First-principles data

| Crystal | Symmetry | Functional | Result |
|---|---|---|---|
| Ru3Zn | P-6m2 | r2SCAN | imaginary dielectric function ε_2 (interband only) at 3 eV 27; imaginary dielectric function ε_2 (interband only) at 5 eV 8.5 |
| CsCl-type CaHg | Pm-3m | r2SCAN | imaginary dielectric function ε_2 (interband only) at 3 eV 4.9; imaginary dielectric function ε_2 (interband only) at 5 eV 5.5 |
| La2Cu3AuSn4 | P-4m2 | r2SCAN | imaginary dielectric function ε_2 (interband only) at 0.5 eV 70; imaginary dielectric function ε_2 (interband only) at 0.75 eV 32; imaginary dielectric function ε_2 (interband only) at 1 eV 21; imaginary dielectric function ε_2 (interband only) at 1.25 eV 20; imaginary dielectric function ε_2 (interband only) at 1.5 eV 18; imaginary dielectric function ε_2 (interband only) at 2 eV 20 |
| Rh2PdPt | P4mm | r2SCAN | imaginary dielectric function ε_2 (interband only) at 0.5 eV 239; imaginary dielectric function ε_2 (interband only) at 0.75 eV 140; imaginary dielectric function ε_2 (interband only) at 1 eV 70; imaginary dielectric function ε_2 (interband only) at 1.25 eV 45; imaginary dielectric function ε_2 (interband only) at 1.5 eV 37; imaginary dielectric function ε_2 (interband only) at 2 eV 26 |
| CrIrAl2 | Fm-3m | r2SCAN | imaginary dielectric function ε_2 (interband only) at 0.5 eV 23; imaginary dielectric function ε_2 (interband only) at 0.75 eV 19; imaginary dielectric function ε_2 (interband only) at 1 eV 18; imaginary dielectric function ε_2 (interband only) at 1.25 eV 17; imaginary dielectric function ε_2 (interband only) at 1.5 eV 15; imaginary dielectric function ε_2 (interband only) at 2 eV 12 |
| HfSbSe4 | C2/m | r2SCAN+rVV10 | imaginary dielectric function ε_2 (interband only) at 3 eV 4.7; imaginary dielectric function ε_2 (interband only) at 5 eV 10 |
| Ba3Cu2Al7 | R-3m | r2SCAN | imaginary dielectric function ε_2 (interband only) at 3 eV 13; imaginary dielectric function ε_2 (interband only) at 5 eV 4.9 |
| Ta2BSb | P63/mmc | r2SCAN | imaginary dielectric function ε_2 (interband only) at 3 eV 15; imaginary dielectric function ε_2 (interband only) at 5 eV 14 |
| CrNi6Zn | P4/mmm | r2SCAN | imaginary dielectric function ε_2 (interband only) at 0.5 eV 60; imaginary dielectric function ε_2 (interband only) at 0.75 eV 69; imaginary dielectric function ε_2 (interband only) at 1 eV 73; imaginary dielectric function ε_2 (interband only) at 1.25 eV 54; imaginary dielectric function ε_2 (interband only) at 1.5 eV 51; imaginary dielectric function ε_2 (interband only) at 2 eV 32 |
| SrMg2Au2 | I4/mmm | r2SCAN | imaginary dielectric function ε_2 (interband only) at 0.5 eV 39; imaginary dielectric function ε_2 (interband only) at 0.75 eV 59; imaginary dielectric function ε_2 (interband only) at 1 eV 39; imaginary dielectric function ε_2 (interband only) at 1.25 eV 24; imaginary dielectric function ε_2 (interband only) at 1.5 eV 18; imaginary dielectric function ε_2 (interband only) at 2 eV 14 |
| YCu4Ag | F-43m | r2SCAN | imaginary dielectric function ε_2 (interband only) at 3 eV 9.2; imaginary dielectric function ε_2 (interband only) at 5 eV 5.5 |
| La3Au2Ge2 | C2/m | r2SCAN | imaginary dielectric function ε_2 (interband only) at 3 eV 11; imaginary dielectric function ε_2 (interband only) at 5 eV 8.6 |
| Mg2Pd3Ag3 | Pmmm | r2SCAN | imaginary dielectric function ε_2 (interband only) at 0.5 eV 40; imaginary dielectric function ε_2 (interband only) at 0.75 eV 45; imaginary dielectric function ε_2 (interband only) at 1 eV 32; imaginary dielectric function ε_2 (interband only) at 1.25 eV 32; imaginary dielectric function ε_2 (interband only) at 1.5 eV 22; imaginary dielectric function ε_2 (interband only) at 2 eV 15 |
| HfRh5Zn4 | P4/mmm | r2SCAN | imaginary dielectric function ε_2 (interband only) at 0.5 eV 53; imaginary dielectric function ε_2 (interband only) at 0.75 eV 36; imaginary dielectric function ε_2 (interband only) at 1 eV 23; imaginary dielectric function ε_2 (interband only) at 1.25 eV 19; imaginary dielectric function ε_2 (interband only) at 1.5 eV 19; imaginary dielectric function ε_2 (interband only) at 2 eV 16 |
| CaAgSi2 | Pnma | r2SCAN | imaginary dielectric function ε_2 (interband only) at 0.5 eV 19; imaginary dielectric function ε_2 (interband only) at 0.75 eV 26; imaginary dielectric function ε_2 (interband only) at 1 eV 15; imaginary dielectric function ε_2 (interband only) at 1.25 eV 13; imaginary dielectric function ε_2 (interband only) at 1.5 eV 14; imaginary dielectric function ε_2 (interband only) at 2 eV 13 |
| NiZn7 | Fm-3m | r2SCAN | imaginary dielectric function ε_2 (interband only) at 0.5 eV 44; imaginary dielectric function ε_2 (interband only) at 0.75 eV 20; imaginary dielectric function ε_2 (interband only) at 1 eV 23; imaginary dielectric function ε_2 (interband only) at 1.25 eV 33; imaginary dielectric function ε_2 (interband only) at 1.5 eV 34; imaginary dielectric function ε_2 (interband only) at 2 eV 20 |
| HfNi5P | P4/mmm | r2SCAN | imaginary dielectric function ε_2 (interband only) at 3 eV 17; imaginary dielectric function ε_2 (interband only) at 5 eV 10 |
| Cr2TeSe2 | Immm | r2SCAN | imaginary dielectric function ε_2 (interband only) at 3 eV 11; imaginary dielectric function ε_2 (interband only) at 5 eV 6.0 |
| TiRh2Cu | Pmmn | r2SCAN | imaginary dielectric function ε_2 (interband only) at 0.5 eV 64; imaginary dielectric function ε_2 (interband only) at 0.75 eV 45; imaginary dielectric function ε_2 (interband only) at 1 eV 36; imaginary dielectric function ε_2 (interband only) at 1.25 eV 33; imaginary dielectric function ε_2 (interband only) at 1.5 eV 37; imaginary dielectric function ε_2 (interband only) at 2 eV 24 |
| Pd3Au2Zn4 | C2/m | r2SCAN | imaginary dielectric function ε_2 (interband only) at 3 eV 6.3; imaginary dielectric function ε_2 (interband only) at 5 eV 6.0 |
| SrPt2SnSb | P4/nmm | r2SCAN | imaginary dielectric function ε_2 (interband only) at 0.5 eV 45; imaginary dielectric function ε_2 (interband only) at 0.75 eV 30; imaginary dielectric function ε_2 (interband only) at 1 eV 24; imaginary dielectric function ε_2 (interband only) at 1.25 eV 18; imaginary dielectric function ε_2 (interband only) at 1.5 eV 15; imaginary dielectric function ε_2 (interband only) at 2 eV 11 |
| PdSi3As2 | P1 | r2SCAN | imaginary dielectric function ε_2 (interband only) at 3 eV 18; imaginary dielectric function ε_2 (interband only) at 5 eV 13 |
| Ni6Ge2H | Fm-3m | r2SCAN | imaginary dielectric function ε_2 (interband only) at 3 eV 8.3; imaginary dielectric function ε_2 (interband only) at 5 eV 8.5 |
| BaSrPtGa | R3m | r2SCAN+rVV10 | imaginary dielectric function ε_2 (interband only) at 0.5 eV 52; imaginary dielectric function ε_2 (interband only) at 0.75 eV 30; imaginary dielectric function ε_2 (interband only) at 1 eV 24; imaginary dielectric function ε_2 (interband only) at 1.25 eV 21; imaginary dielectric function ε_2 (interband only) at 1.5 eV 13; imaginary dielectric function ε_2 (interband only) at 2 eV 6.8 |
| SrPd5P3 | Cmcm | r2SCAN | imaginary dielectric function ε_2 (interband only) at 0.5 eV 66; imaginary dielectric function ε_2 (interband only) at 0.75 eV 37; imaginary dielectric function ε_2 (interband only) at 1 eV 34; imaginary dielectric function ε_2 (interband only) at 1.25 eV 32; imaginary dielectric function ε_2 (interband only) at 1.5 eV 21; imaginary dielectric function ε_2 (interband only) at 2 eV 17 |
| Zr3Ir2In3 | P-62m | r2SCAN | imaginary dielectric function ε_2 (interband only) at 0.5 eV 39; imaginary dielectric function ε_2 (interband only) at 0.75 eV 46; imaginary dielectric function ε_2 (interband only) at 1 eV 54; imaginary dielectric function ε_2 (interband only) at 1.25 eV 37; imaginary dielectric function ε_2 (interband only) at 1.5 eV 30; imaginary dielectric function ε_2 (interband only) at 2 eV 27 |
| BiZr4N2S | P-6m2 | r2SCAN | imaginary dielectric function ε_2 (interband only) at 0.5 eV 34; imaginary dielectric function ε_2 (interband only) at 0.75 eV 49; imaginary dielectric function ε_2 (interband only) at 1 eV 39; imaginary dielectric function ε_2 (interband only) at 1.25 eV 36; imaginary dielectric function ε_2 (interband only) at 1.5 eV 28; imaginary dielectric function ε_2 (interband only) at 2 eV 21 |
| Ba2Ga2Sn3 | C2/m | r2SCAN | imaginary dielectric function ε_2 (interband only) at 3 eV 14; imaginary dielectric function ε_2 (interband only) at 5 eV 6.2 |
| Ti3Ru4Al | Pmmm | r2SCAN | imaginary dielectric function ε_2 (interband only) at 3 eV 29; imaginary dielectric function ε_2 (interband only) at 5 eV 14 |
| ordered SnAs0.5P0.5 | Amm2 | r2SCAN | imaginary dielectric function ε_2 (interband only) at 0.5 eV 2.2; imaginary dielectric function ε_2 (interband only) at 0.75 eV 1.2; imaginary dielectric function ε_2 (interband only) at 1 eV 1.0; imaginary dielectric function ε_2 (interband only) at 1.25 eV 1.3; imaginary dielectric function ε_2 (interband only) at 1.5 eV 4.2; imaginary dielectric function ε_2 (interband only) at 2 eV 24 |
| ZrPdAuAl | P63mc | r2SCAN | imaginary dielectric function ε_2 (interband only) at 3 eV 15; imaginary dielectric function ε_2 (interband only) at 5 eV 11 |
| Mg4Ir7Ge6 | Im-3m | r2SCAN | imaginary dielectric function ε_2 (interband only) at 0.5 eV 36; imaginary dielectric function ε_2 (interband only) at 0.75 eV 21; imaginary dielectric function ε_2 (interband only) at 1 eV 17; imaginary dielectric function ε_2 (interband only) at 1.25 eV 14; imaginary dielectric function ε_2 (interband only) at 1.5 eV 11; imaginary dielectric function ε_2 (interband only) at 2 eV 15 |